First-principles data

Compound, Symmetry, Theory, Result
HfZr2CN2, Immm, HSE06, theoretical band gap 0.00 eV
MgAg2SiSe4, "Pmn2_1, No. 31", AM05, ΔEf -0.48 eV atom⁻¹